Calculations on SiH3(NEt2) adsorbed on α-cristobalite SiO2(101) with 4.9 single silanols per nm² (coverage 0.61 per nm², intact) with HSE06-D3//r2SCAN+rVV10 (remark: the same calculation in r2SCAN+rVV10 missed its lab check) yield an adsorption energy (negative if bound) of -0.89 eV.